DFT results

Cu2BeSnTe4 (I-4)
functional: r2SCAN+rVV10
dE_g/dP: 24.2 meV/GPa
calculated slope of Eg versus the natural logarithm of volume: -1.38 eV
calculated derivative of the smallest direct gap with respect to ln V: -2.09 eV
inverse volume compressibility: 56.7 GPa

Cs7Co4Se8 (C2/c)
functional: r2SCAN+rVV10
dE_g/dP: -37.1 meV/GPa
calculated slope of Eg versus the natural logarithm of volume: 0.71 eV
calculated derivative of the smallest direct gap with respect to ln V: 0.64 eV
d(log moment)/d(log volume): 0.02
inverse volume compressibility: 19.3 GPa

ordered SiSe1.5S0.5 (Cm, monoclinic)
functional: r2SCAN+rVV10
dE_g/dP: -251 meV/GPa
calculated slope of Eg versus the natural logarithm of volume: 2.92 eV
calculated derivative of the smallest direct gap with respect to ln V: 1.49 eV
inverse volume compressibility: 11.6 GPa

C8H14O12Sr2 (P2_1/c, monoclinic)
functional: r2SCAN+rVV10
dE_g/dP: -49.3 meV/GPa
calculated slope of Eg versus the natural logarithm of volume: 1.94 eV
calculated derivative of the smallest direct gap with respect to ln V: 1.65 eV
inverse volume compressibility: 39.4 GPa

C10H22Cl2CuN2 (C2, monoclinic)
functional: r2SCAN+rVV10
dE_g/dP: -5.4 meV/GPa
calculated slope of Eg versus the natural logarithm of volume: 0.09 eV
calculated derivative of the smallest direct gap with respect to ln V: 0.03 eV
inverse volume compressibility: 15.8 GPa

tantalum vanadium oxide (TaVO4) (I4_1md, tetragonal)
functional: r2SCAN+U
dE_g/dP: -9.4 meV/GPa
calculated slope of Eg versus the natural logarithm of volume: 2.19 eV
calculated derivative of the smallest direct gap with respect to ln V: 1.62 eV
d(log moment)/d(log volume): 0.15
inverse volume compressibility: 232 GPa

NaHF2 (I4/mcm, tetragonal)
functional: DFT-r2SCAN
dE_g/dP: 130 meV/GPa
calculated slope of Eg versus the natural logarithm of volume: -5.64 eV
calculated derivative of the smallest direct gap with respect to ln V: -5.80 eV
inverse volume compressibility: 43.4 GPa

rubidium fluoride (RbF) (Pm-3m, cubic)
functional: DFT-r2SCAN
dE_g/dP: 200 meV/GPa
calculated slope of Eg versus the natural logarithm of volume: -7.44 eV
calculated derivative of the smallest direct gap with respect to ln V: -7.44 eV
inverse volume compressibility: 37.2 GPa
experiment: RbF (rock salt, Fm-3m): bulk modulus 27.72 GPa (295 K, adiabatic, from single-crystal constants, ultrasonic pulse)

NiAs2O6 (P-31m, trigonal)
functional: r2SCAN+U
dE_g/dP: 34.6 meV/GPa
calculated slope of Eg versus the natural logarithm of volume: -5.67 eV
calculated derivative of the smallest direct gap with respect to ln V: -6.50 eV
d(log moment)/d(log volume): -0.02
inverse volume compressibility: 164 GPa

rubidium potassium manganese fluoride (RbKMnF6) (F-43m, cubic)
functional: r2SCAN+U
dE_g/dP: -16.0 meV/GPa
calculated slope of Eg versus the natural logarithm of volume: 0.35 eV
calculated derivative of the smallest direct gap with respect to ln V: 0.35 eV
d(log moment)/d(log volume): 0.02
inverse volume compressibility: 21.8 GPa

calcium hafnium vanadium oxide (Ca2HfVO6) (C2/m, monoclinic)
functional: r2SCAN+U
dE_g/dP: -6.3 meV/GPa
calculated slope of Eg versus the natural logarithm of volume: 1.14 eV
calculated derivative of the smallest direct gap with respect to ln V: 1.01 eV
d(log moment)/d(log volume): 0.43
inverse volume compressibility: 181 GPa

magnesium indium fluoride (MgInF3) (C2/m, monoclinic)
functional: r2SCAN+rVV10
dE_g/dP: -178 meV/GPa
calculated slope of Eg versus the natural logarithm of volume: 3.63 eV
calculated derivative of the smallest direct gap with respect to ln V: 1.05 eV
inverse volume compressibility: 20.4 GPa